* BaZnInGa$_2$ (Imm2), (100) facet, 11.3 Å thick layer: r2SCAN mean distance to the nearest neighbour 2.831 Å, distance between the film's outermost nuclei 9.573 Å, shortest distance between two atoms 2.602 Å
* TiTaMo2 (Cmcm): EAM (force field) volume 16.5 Å³/atom
* Zn$_7$S$_5$Te$_2$ (P1), antimony substituting for sulfur (site 3 of 5), 1 of 10 replaced: mBEEF (remark: doubtful: it includes the strain energy of another functional's geometry) substitution energy 2.89 eV
* PdNi3 (C2/m), (010) surface, 3.9 Å film: PBEsol net moment 0.68 μB/atom
* Ga$_8$PAs$_4$Sb$_3$ (Cm), neutral antisite antimony on the gallium sublattice (site 5 of 8), 32-atom cell, μ$_i$ = μ$_i$(pure element): MACE-MPA-0+D3(BJ) (machine-learned potential) defect formation energy 1.35 eV
* Sc$_6$RhAs$_2$ (P$\bar{6}$2m), (10$\bar{1}$0) facet, 19.0 Å thick layer: r2SCAN density of states within about 0.2 eV of the Fermi level 1.085 states/eV per atom
* Ti$_2$Se$_3$ (P2$_1$/m), (010) facet, 3.5 Å thick layer: r2SCAN work function 4.90 eV
* Sc$_2$Rh$_3$Ga (P$\bar{3}$m1), (10$\bar{1}$0) facet, 11.4 Å thick layer: HSE06 work function 3.72 eV
* ordered Cd$_{0.75}$Hg$_{0.25}$Te (Amm2), sulfur substituting for tellurium (next to 4 Cd), 1 of 16 replaced: HSE06 theoretical widest gap near the Fermi level 1.010 eV, theoretical gap between filled and empty levels 1.010 eV; vs lab value: Cd0.75Hg0.25Te (alloy, F-43m): optical gap = 1.03 eV (film, electrodeposited, annealed at 300 C, optical absorption)
* La$_3$In$_2$Ga$_2$ (C2/m), (001) facet, 7.8 Å thick layer: r2SCAN mean distance to the nearest neighbour 2.877 Å, distance between the film's outermost nuclei 5.457 Å, shortest distance between two atoms 2.501 Å
* MnFe$_2$Ni (R$\bar{3}$m): AM05 (remark: doubtful) net moment 0.57 μB/atom
* TaCuZn$_2$ (P4/mmm): PBEsol bulk modulus 154 GPa